DFT results

With PBEsol ΔSCF on r2SCAN+rVV10 geometries, we obtain for a surface W atom (bonded to 10 W, and to Al of the adsorbate; level with the adsorbate-free surface's top heavy atom; W-W 2.65 to 3.27 Å, W-adsorbate Al 2.66 Å; one of 2 alike) beside the adsorbed product of the step AlCl3 → AlCl2* + Cl* on bare (110)-oriented tungsten surface (coverage = 0.88/nm2) (remark: its lab check passed, but had no case like this; the product may have lower forms) a binding energy of the W 4f7/2 photoemission line (zero at the Fermi level, calibrated using one measured line) of 30.92 eV and a binding energy offset of the tungsten 4f7/2 photoemission peak from the substrate's own peak of -0.47 eV.
With ωB97M-V/SMD//B3LYP-D4 with no outer waters, we obtain for aqueous [Cd(C2H7O7P2)(H2O)4]⁺ (octahedral, singlet, ligand bound by 1 alcohol OH and 1 phosphoryl O, protonated at coordinated alcohol O and phosphoryl O ×3; ligand, in any protonation state: 1-hydroxyethane-1,1-diphosphonate) a Wiberg bond order between Cd and the ligand's phosphoryl O of 0.12, a bond order (Wiberg) between Cd and the ligand alcohol OH of 0.07, a WBI_min(Cd–OH2) of 0.11 and a maximum Cd–OH₂ Wiberg bond index of 0.12.